DFT results

## β-molybdenum monoboride(100) slab (No. 63), 6.3 Å film
PBEsol results
surface energy: 4.1 J/m²

## HoTiGe(100) slab (No. 129), 4.0 Å film
r2SCAN results
surface energy: 1.4 J/m²

## NaCoF3 (Cmcm), (110) surface, 5.7 Å film
r2SCAN+rVV10 results
remark: doubtful: it includes the strain energy of another functional's geometry
surface energy: 0.7 J/m²

## Pd2Sn(10-10) slab (No. 189), 12.8 Å film
BEEF-vdW results
remark: doubtful: it includes the strain energy of another functional's geometry
surface energy: 1.2 J/m²

## ZrGe3(001) slab (No. 63), 11.5 Å film
LDA results
remark: doubtful: it includes the strain energy of another functional's geometry
surface energy: 1.2 J/m²

## Li3Tl2Br5(010) slab (No. 12), 8.3 Å film
LDA results
remark: doubtful: it includes the strain energy of another functional's geometry
surface energy: 0.3 J/m²

## In2GaAs2Sb(10-10) slab (No. 164), 3.4 Å film
PET-OMat-S (machine-learned potential) results
surface energy: 0.5 J/m²

## Cr2FeAl (F-43m), (110) surface, 4.0 Å film
r2SCAN results
remark: doubtful
surface energy: 1.8 J/m²

## Zr4NbN4(100) slab (No. 87), 3.5 Å film
PBEsol results
surface energy: 2.3 J/m²

## ordered Sc0.75Ga0.25N(010) slab (No. 12), 6.2 Å film
r2SCAN+rVV10+SOC results
remark: doubtful: it includes the strain energy of another functional's geometry
surface energy: 2.7 J/m²

## C14 MgIr2(10-10) slab, 13.4 Å film
MACE-MPA-0 (machine-learned potential) results
surface energy: 1.7 J/m²

## IrRhCoAl3 (P4mm), (110) surface, 8.3 Å film
HSE06 results
remark: doubtful: it includes the strain energy of another functional's geometry
surface energy: 2.2 J/m²

## MgRh3In2 (P4/mmm), (110) surface, 9.0 Å film
PBEsol results
surface energy: 1.6 J/m²

## Sr2CaMg3 (P4/mmm), (110) surface, 11.5 Å film
r2SCAN results
surface energy: 0.5 J/m²

## Ti2Pt2InBi(110) slab (No. 122), 8.8 Å film
MACE-MPA-0+D3(BJ) (machine-learned potential) results
surface energy: 1.6 J/m²

## Tl2CdGeS4 (I-42m), (001) surface, 16.2 Å film
SevenNet-l3i5 (machine-learned potential) results
surface energy: 0.5 J/m²

## ordered AlP0.8Sb0.2(100) slab (No. 82), 13.3 Å film
HSE06 results
surface energy: 1.4 J/m²

## BaZnO2 (Pnma), (100) surface, 6.0 Å film
PBEsol results
surface energy: 0.8 J/m²

## Zr2CoNi(010) slab (No. 11), 8.0 Å film
r2SCAN results
surface energy: 2.1 J/m²

## fcc nickel(110) slab, 12.2 Å film
r2SCAN results
remark: doubtful: it includes the strain energy of another functional's geometry
surface energy: 2.5 J/m²
experimental value: Ni (Fm-3m): mean surface energy = 2.28 J/m² (crystal-vapor)

## MgLaPd (P-62m), (10-10) surface, 6.6 Å film
r2SCAN results
surface energy: 1.0 J/m²

## FeCo2Ni (P4mm), (110) surface, 7.0 Å film
PET-OMat-S (machine-learned potential) results
surface energy: 2.5 J/m²

## Ni2AgCuIn8(110) slab (No. 89), 9.3 Å film
PBEsol results
surface energy: 0.7 J/m²

## Fe3Ga2(10-11) slab (No. 166), 16.7 Å film
PBEsol results
surface energy: 1.9 J/m²